crystal & symmetry & theory & bulk modulus [GPa] \\
\hline
Cu$_4$Y$_4$O$_4$SSe$_3$ & P4mm & DFT (PBEsol) & 94 \\
Ni$_3$SbSn$_2$ & P6/mmm & SevenNet-l3i5 (machine-learned potential) & 108 \\